First-principles data

With r²SCAN, we obtain for tetragonal MgHg₂ZnTe₄ in I4̄ a hole mass (harmonic mean over directions) of 0.196 m_e.